Crystal, Case, Method, Remark, Minimum of the two new Si-Br bond lengths in the product [Å], "new Si–Br bond length in the final state, longer of the two [Å]"
Si(111) with a monolayer of F (one on each outermost Si atom), "etch step (*Si)2SiF2 + Br2(g) → (*Si)SiBrF2 + *SiBr (Br2 breaking the Si-Si back bond; once the site has reacted with 1 F2), 1.15 nm² cell", r²SCAN+rVV10, an adsorbed atom starts beneath the surface; other bonds change too, 2.19, 2.29